wurtzite gallium nitride (space group P6₃mc), complex formed by Li substituting for Ga and Sc substituting for Ga, charge 0, spin 1, about Cs symmetry, nucleus: Ga with 4 N at 1.89 to 1.97 Å, 3.29 Å from the atom with the most spin, mean of 2 alike; PBEsol on HSE06 geometries; quadrupole coupling eQVzz/h of ⁶⁹Ga -13.3 MHz; net spin on the atom (in its Voronoi cell) 0.000 electrons